DFT results

GaAl2BN4 [Pmm2]; rev-vdW-DF2; formation energy: -0.59 eV per atom
wurtzite BP [P6<sub>3</sub>mc, #186]; BLYP; bulk modulus: 148 GPa; vs experiment: BP (F-43m): bulk modulus 175 GPa (polycrystal, 298 K)
NbP (niobium phosphide) [I4<sub>1</sub>md, #109], biaxial ε<sub>∥</sub> = -1%, (110) plane; DFT (PBEsol); strain normal to the (110) plane: 0.448 %
PbTi<sub>2</sub>SnO<sub>6</sub> (lead titanium tin oxide) [P4/mmm, #123]; DFT (PBEsol); formation energy: -2.32 eV per atom